Calculated properties

PBE run on MoW2Ge2Si4 (Cm, no. 8), N_{i}^{0}, supercell of 27 atoms finished: density of states within about 0.4 eV of the Fermi level = 0.210 states/eV per atom
WC run on yttrium hexaboride (Pm-3m, no. 221) finished: density of states within about 0.4 eV of the Fermi level = 0.121 states/eV per atom
PBEsol run on ThCr2Si2-type Ru2BaAs2, Si_{As}, 10% Si-doped finished: density of states within about 0.4 eV of the Fermi level = 0.388 states/eV per atom
LDA run on NiPd (R-3m, no. 166), Al_{Ni}, 25% Al-doped (remark: doubtful) finished: density of states within about 0.4 eV of the Fermi level = 1.122 states/eV per atom, spin polarisation near the Fermi level = -26.26 %
PBE run on Ni6PtFe (P4/mmm, no. 123) finished: density of states within about 0.4 eV of the Fermi level = 1.202 states/eV per atom, spin polarisation near the Fermi level = -53.32 %, largest spin moment on one atom = 2.882 μB
PBE run on lanthanum hexaboride (Pm-3m, no. 221) finished: density of states within about 0.4 eV of the Fermi level = 0.114 states/eV per atom
r2SCAN+rVV10 run on PbSi3C2Ge2 (Pm, no. 6) finished: density of states within about 0.4 eV of the Fermi level = 0.203 states/eV per atom
optB88-vdW run on AlMn3C (Pm-3m, no. 221) finished: density of states within about 0.4 eV of the Fermi level = 0.990 states/eV per atom, spin polarisation near the Fermi level = -36.00 %, largest spin moment on one atom = 2.144 μB; vs measured: ordered moment 1.25 μB (perovskite type, for Mn)